## MgNi2 (Pnma)
GGA-PBEsol results
remark: without LO-TO splitting
top zone-centre optical mode: 365 1/cm

## rhombohedral NbCr4Mo2 (R-3m, rhombohedral)
MACE-MPA-0 (machine-learned potential) results
remark: without LO-TO splitting
top zone-centre optical mode: 270 1/cm

## orthorhombic Na2SeO4 (Cmcm, orthorhombic), on the lattice of Na2SO4
GGA-PBEsol results
remark: without LO-TO splitting
top zone-centre optical mode: 934 1/cm

## AlB2-type NbB2 (P6/mmm)
MACE-MPA-0 (machine-learned potential) results
remark: without LO-TO splitting
top zone-centre optical mode: 758 1/cm